{"formula": "In7GaSe4S4", "sg": "P1", "xc": "HISS", "theoretical largest spacing between adjacent energy levels near the Fermi level [eV]": 1.796, "theoretical gap between the highest occupied and lowest unoccupied levels [eV]": 1.796}
{"formula": "Hf3TiS4Se4", "sg": "P-3m1", "case": "Cl atom occupying a S lattice site (site 2 of 2), substitution level 1/12", "xc": "r2SCAN+D3(BJ)", "theoretical gap between the highest occupied and lowest unoccupied levels [eV]": 0.000}
{"formula": "PuOsB4", "sg": "Cmmm", "xc": "PET-OMat-S (machine-learned potential)", "remark": "not the ground state", "enthalpy of formation [eV/atom]": -0.51}
{"formula": "In2BiSbTe4", "sg": "P2/m", "case": "neutral In-on-Bi antisite defect, 32-atom supercell, elemental reference states", "xc": "GGA-PBEsol", "remark": "doubtful", "formation energy E_f [eV]": -0.26}
{"formula": "ZrSnSe4", "sg": "Cmc2_1", "xc": "rVV10", "theoretical largest spacing between adjacent energy levels near the Fermi level [eV]": 0.390, "theoretical gap between the highest occupied and lowest unoccupied levels [eV]": 0.390}
{"formula": "NiCu", "sg": "Pnma", "case": "(100) surface, 3.5 Å film", "xc": "HSE", "theoretical band gap [eV]": 0.00}
{"formula": "TaAu4", "sg": "C2/m", "case": "Ti atom occupying a Ta lattice site, substitution level 1/6", "xc": "AM05", "remark": "doubtful: it includes the strain energy of another functional's geometry", "substitution energy [eV]": -1.56}
{"formula": "SrFe2ZrO6", "sg": "Pmn21", "xc": "optPBE-vdW", "remark": "not the ground state", "net magnetization [μB/atom]": 0.59}
{"formula": "KZrTe2", "sg": "R3m", "xc": "HISS+SOC", "average DOS within approximately ±0.2 eV of the Fermi level [states/eV per atom]": 0.492, "Fermi velocity averaged over the Fermi surface [10⁵ m/s]": 4.669}
{"formula": "Mn3RuIn4Sn4", "sg": "P4", "xc": "MACE-MPA-0 (machine-learned potential)", "V/N [Å^3/atom]": 20.5}
{"formula": "PtGaAl4", "sg": "I4_1/amd", "xc": "r²SCAN", "enthalpy of formation [eV/atom]": -0.55}
{"formula": "Fe2Ni3Pt4", "sg": "Fmm2", "xc": "MS-B86bl", "theoretical band gap [eV]": 0.00}
{"formula": "LuCuCoP2", "sg": "I-4m2", "xc": "MACE-MPA-0 (machine-learned potential)", "elastic constant C44 [GPa]": 67.59, "Hill-averaged Poisson ratio": 0.304, "longitudinal sound velocity vl (polycrystalline) [km s⁻¹]": 5.246, "polycrystalline transverse sound velocity [km s⁻¹]": 2.785, "Debye temperature from elastic wave velocities [K]": 385.8}
{"formula": "IrAg2Zn5", "sg": "C2/m", "case": "neutral Zn-on-Ir antisite defect, 32-atom supercell, elemental reference states", "xc": "GGA-PBEsol", "remark": "doubtful", "formation energy E_f [eV]": 0.94}
{"formula": "In3PAs2", "sg": "I-4m2", "case": "(100) surface, 8.5 Å film", "xc": "r²SCAN", "EA [eV]": 3.96}
{"formula": "lead(II) oxide", "sg": "P6_3mc", "case": "atomically thin sheet, 1-layer", "xc": "HSE", "ionisation energy [eV]": 5.20}